r2SCAN meta-GGA run on Al3InP4 (P-43m, cubic), W-for-Al substitution (WAl), ordered alloy finished: d_min(W–P), q = +2 = 2.35 Å, magnitude of the W displacement from its lattice site for defect charge +2 = 0.01 Å, d_min(W–P), q = +1 = 2.38 Å, magnitude of the W displacement from its lattice site for defect charge +1 = 0.01 Å